Task: estimate the HSE06 result for stannite-type copper manganese tin selenide (+2% biaxial strain in (001), no Poisson relaxation).
Answer: net moment 0.6 μB per atom

Task: estimate the HSE06 result for Pd4Zn2CdSn (space group P4/mmm).
Answer: theoretical band gap 0.0 eV

Task: estimate the PBEsol result for Sc₆Co₃In₂Ga (space group Cmmm, orthorhombic).
Answer: density of states within about 0.4 eV of the Fermi level 0.581 states/eV per atom, spin polarisation near the Fermi level 2.67 %, shear modulus (Hill average) 45.82 GPa, Young's modulus (Hill average) 118.4 GPa, highest zone-centre vibration of the computed cell 274.4 cm⁻¹ and largest spin moment on one atom 0.784 μB

Q: What does r2SCAN give for MgCd₄Hg₃Se₈ (space group P3m1, trigonal)?
A: The mean electron mass is 0.05 electron masses.

Q: What does r2SCAN+D3(BJ)-ATM give for In₃GaSe₂S₂ (space group R3m, rhombohedral)?
A: The hole mass (harmonic mean over directions) is 0.332 m_e.

Task: estimate the HSE06 result for In₇P₂As₃Sb₂ (space group R3m, rhombohedral) (uniaxial [11̄00] strain of -1.5%).
Answer: volume 29 Å³ per atom

Task: estimate the HSE06+D3(BJ) result for Al₂Sn₄O₁₁ (space group P1̄, triclinic).
Answer: theoretical smallest direct gap 4.216 eV, shear modulus (Hill average) 73.03 GPa, Young's modulus (Hill average) 190.6 GPa and Poisson's ratio (Hill average) 0.305

Q: What does SevenNet-0 (machine-learned potential) give for CuAgGaBO4 (space group I-4)?
A: The volume is 11 Å³ per atom.

Q: What does r2SCAN give for CuS (copper(II) sulphide) (space group P6₃mc, hexagonal) ((0001)-plane biaxial strain: -2.4%) (remark: doubtful)?
A: The energy relative to the unstrained cell is 7.993 meV/atom.

Q: What does LDA give for Cu2GaBTe4 (space group I-4) (-1% uniaxial strain along [100])?
A: The theoretical smallest direct gap is 0.785 eV.

Task: estimate the mBJ result for MgZrO3 (space group R-3) (on the lattice of MgTiO3).
Answer: theoretical smallest direct gap 5.750 eV

Task: estimate the PBEsol result for CaNi₄AsP₂ (space group P4/mmm, tetragonal).
Answer: lowest optical phonon at the zone centre (negative if imaginary) 110.1 cm⁻¹, resistivity from phonons at 300 K (in the basal plane) 18.82 μΩ cm, resistivity from phonons at 300 K (along c) 23.38 μΩ cm, electron-phonon coupling constant λ 0.343 and electrons' mean free path at 300 K 5.720 nm

Q: What does SevenNet-0 (machine-learned potential) give for SrCdS₂O₈ (space group R3̄, rhombohedral)?
A: The energy of formation is -1.8 eV per atom.

Task: estimate the HSE06 result for YZrInGa (space group P4mm, tetragonal) (lattice fixed to that of ScZrInGa) (remark: doubtful).
Answer: mean Fermi velocity 4.240 10⁵ m/s

Q: What does WC give for Heusler ScCu₂In?
A: The theoretical band gap is 0.0 eV.

Q: What does HSE06 give for CdCN₂ (cadmium carbodiimide) (space group R3̄m, rhombohedral) (shear strain of +4.5% between the [0001] and [112̄0] directions)?
A: The lowest optical phonon at the zone centre (negative if imaginary) is 172.9 cm⁻¹.

Task: estimate the WC result for Cu₃Rh₂Pt (space group P3m1, trigonal).
Answer: density of states within about 0.2 eV of the Fermi level 1.200 states/eV per atom

Task: estimate the HSE06 result for MgPd₂Ag (space group Fm3̄m, cubic).
Answer: theoretical band gap 0.0 eV

Task: estimate the rev-vdW-DF2 result for MgCdZn2Te4 (space group I-4).
Answer: mean electron mass 0.10 electron masses

Q: What does HISS give for Cd₂HgSTe₂ (space group Imm2, orthorhombic)?
A: The theoretical smallest direct gap is 1.197 eV.

Q: What does optB88-vdW give for BaSrCa₂Si₂ (space group Pmn2₁, orthorhombic)?
A: The theoretical smallest direct gap is 0.288 eV.

Q: What does PBEsol give for La₂Pd₃ (space group Immm, orthorhombic)?
A: The theoretical band gap is 0.0 eV.

Task: estimate the HSE06 result for Ga2Al2N3P (space group P3m1) (+2.4% uniaxial strain along [1-100], other dimensions held).
Answer: density of states within about 0.2 eV of the Fermi level 0.027 states/eV per atom

Q: What does PBEsol give for La₂Ag₃NiAl₂ (space group P3m1, trigonal)?
A: The energy of formation is -0.3 eV per atom.

Task: estimate the PET-OMAD-S (machine-learned potential) result for Cu2AlGaSe2Te2 (space group C2).
Answer: volume 24 Å³ per atom

Q: What does SevenNet-l3i5 (machine-learned potential) give for Mn₄BC (space group I422, tetragonal)?
A: The energy of formation is -0.2 eV per atom.

Q: What does PBE0 give for Li₂MgBr₄ (space group Cmmm, orthorhombic) (shear strain of +0.75% between the [100] and [001] directions) (remark: without LO-TO splitting)?
A: The top optical phonon is 335 cm⁻¹.

Task: estimate the LDA result for P₂Se (space group P2₁/m, monoclinic).
Answer: bulk modulus 38 GPa

Q: What does GFN1-xTB (tight binding) give for ordered Sn₀.₁₂₅Si₀.₈₇₅ (space group I4̄2m, tetragonal) ((001)-plane biaxial strain: -2%)?
A: The energy relative to the unstrained cell is 7.313 meV/atom and the mean in-plane stress, positive in tension is -2.599 GPa.

Task: estimate the PBEsol result for WNb (space group P4₂/mmc, tetragonal) (lattice fixed to that of WMo).
Answer: density of states within about 0.2 eV of the Fermi level 0.903 states/eV per atom

Q: What does PBEsol give for CaPdCuZn (space group R3m, rhombohedral)?
A: The density of states within about 0.2 eV of the Fermi level is 0.409 states/eV per atom, the mean Fermi velocity is 7.644 10⁵ m/s, the shear modulus (Hill average) is 27.59 GPa, the Young's modulus (Hill average) is 71.29 GPa, the elastic constant C11 is 135.4 GPa and the elastic constant C12 is 56.14 GPa.

Task: estimate the PET-OMat-S (machine-learned potential) result for MoPdGeSi (space group Pmn2₁, orthorhombic) (remark: doubtful: it relaxed to a cell whose proportions differ from the given one's by over 8%).
Answer: shear modulus (Hill average) 51.55 GPa, Young's modulus (Hill average) 138.7 GPa, Poisson's ratio (Hill average) 0.346, longitudinal speed of sound in a polycrystal 5.218 km/s, transverse speed of sound in a polycrystal 2.535 km/s and elastic Debye temperature 338.8 K